The reaction [C2H3O2]* + WCl5 → Cl* + [C2H3O2]WCl4* at a full inhibitor layer of acetic acid (bound by AcOH → C2H3O2* + ½ H2; 5.6 per nm²) on clean (100)-oriented TiN surface (surface cell area 1.78 nm²) was studied in rev-vdW-DF2//r2SCAN+rVV10 (remark: not checked against measurements; in the adsorbed product the ligand only bridges to the surface), where its adsorbed-product state energy with respect to the isolated reactants equals -0.40 eV.